monoclinic GaZnLiRh [Pm], uniaxial strain ε = +0.75% along [001]
functional: r2SCAN meta-GGA
remark: doubtful: the cell may not be fully relaxed
longest distance from Rh to its first shell of neighbours: 3.255 Å

orthorhombic Cu2Rh3Lu3Mg [Amm2], biaxially strained by -0.8% in the (001) plane
functional: r2SCAN meta-GGA
longest distance from Rh to its first shell of neighbours: 2.889 Å
strain normal to the (001) plane: 0.916 %